{"compound": "orthorhombic strontium stannate", "space_group": "Imma, orthorhombic", "method": "r²SCAN", "energy relative to the I4/mcm structure [meV/atom]": -2.78}
{"compound": "InS", "space_group": "Pm-3m", "method": "GGA-PBE", "remark": "doubtful: it includes the strain energy of another functional's geometry", "energy relative to the I4/mcm structure [meV/atom]": 293.6}
{"compound": "α-cesium lead bromide", "method": "GGA-PBEsol", "remark": "doubtful: it includes the strain energy of another functional's geometry", "energy relative to the I4/mcm structure [meV/atom]": 22.57}
{"compound": "orthorhombic LAO", "space_group": "Imma, orthorhombic", "method": "SevenNet-l3i5 (machine-learned potential)", "energy relative to the I4/mcm structure [meV/atom]": -0.83}
{"compound": "monoclinic TlAlH4", "space_group": "C2/c, monoclinic", "method": "WC", "remark": "doubtful: it includes the strain energy of another functional's geometry", "energy relative to the I4/mcm structure [meV/atom]": -21.50}
{"compound": "hexagonal indium monoselenide", "space_group": "P6_3/mmc, hexagonal", "method": "PET-MAD-S 1.6 (machine-learned potential)", "energy relative to the I4/mcm structure [meV/atom]": 77.82}
{"compound": "orthorhombic strontium hafnate", "space_group": "Pnma, orthorhombic", "method": "GGA-PBE", "energy relative to the I4/mcm structure [meV/atom]": -5.93}
{"compound": "SrRuO3", "space_group": "Cmcm", "method": "MS2", "remark": "doubtful: it includes the strain energy of another functional's geometry", "energy relative to the I4/mcm structure [meV/atom]": 61.88}
{"compound": "TlSe", "space_group": "P63/mmc", "system": "started as NiAs type", "method": "PET-OMAD-S (machine-learned potential)", "energy relative to the I4/mcm structure [meV/atom]": 26.87}
{"compound": "TlAlF4", "space_group": "P4/mmm", "method": "PET-MAD-S 1.6 (machine-learned potential)", "energy relative to the I4/mcm structure [meV/atom]": 4.40}
{"compound": "orthorhombic LaScO3", "space_group": "Pnma", "method": "MACE-MPA-0+D3(BJ) (machine-learned potential)", "energy relative to the I4/mcm structure [meV/atom]": -56.76}
{"compound": "orthorhombic perovskite magnesium titanate", "space_group": "Pnma, orthorhombic", "method": "LDA+U", "remark": "doubtful: it includes the strain energy of another functional's geometry", "energy relative to the I4/mcm structure [meV/atom]": -191.1}
{"compound": "hexagonal yttrium orthoaluminate", "method": "SevenNet-0 (machine-learned potential)", "energy relative to the I4/mcm structure [meV/atom]": 39.62}